Computed values

DFT (PBEsol) gives double perovskite Ba$_2$CaIrO$_6$ (remark: not the ground state) a net magnetic moment of 0.3 μB per atom. PBE+U predicts that the strontium yttrium nickel oxide Sr$_2$YNi$_3$O$_8$ in No. 123 has a volume of 12 Å³ per atom. DFT (PBEsol) gives the indium gallium aluminum nitride InGa$_3$Al$_2$N$_6$ in No. 156 (-2.25% biaxial strain parallel to (0001), zero out-of-plane strain) a hole mass (harmonic mean over directions) of 0.712 m_e, an energy relative to the unstrained cell of 17.34 meV/atom and a mean in-plane stress, positive in tension of -10.84 GPa. WC gives rock-salt lutetium monosulfide in No. 225 a density of states within about 0.2 eV of the Fermi level of 0.427 states/eV per atom and a mean Fermi velocity of 9.125 10⁵ m/s. DFT (PBEsol) predicts that ordered InSb$_{0.25}$As$_{0.75}$ in No. 215 has a bulk modulus of 52 GPa. rVV10 predicts that hexagonal GST-147 (ε$_{biax}$ = -2.4% in the (0001) plane) has a volume of 32 Å³ per atom. DFT (PBE) predicts that a sheet of C has a lowest optical phonon at the zone centre (negative if imaginary) of 870.6 cm⁻¹. HSE06 hybrid DFT gives wurtzite Si$_{0.5}$Ge$_{0.5}$ in No. 186 a calculated smallest direct gap of 1.020 eV.